First-principles data

| Compound | Space group | System | Functional | Computed direct band gap [eV] |
|---|---|---|---|---|
| MgCd<sub>3</sub>SSe<sub>3</sub> | P3m1 | -1.5% (0001) biaxial strain | vdW-DF3-opt1 | 0.810 |
| Sn<sub>4</sub>Se<sub>3</sub>Te | - | isolated sheet, +0.75% in-plane biaxial strain | SCAN+rVV10 | 1.235 |